Computed values

Compound	Space group	Case	Theory	N(E) within ~0.2 eV of E_F [states/eV per atom]	Mean Fermi velocity ⟨v_F⟩ [10⁵ m/s]	Average of the two in-plane principal stresses (tension taken as positive) [GPa]
SnPb	R-3m	+3% biaxial strain in (10-10), no Poisson relaxation	DFT (LDA)	0.515	13.50	2.720